Ni₄As₃Bi (space group Imm2, no. 44), (100) face, 3.7 Å thick | DFT-PBEsol | vacuum work function: 4.47 eV
Co, slab model of the (001) surface, ca. 12 Å thick, outermost cobalt exchanged for copper | DFT-PBE | vacuum work function: 4.58 eV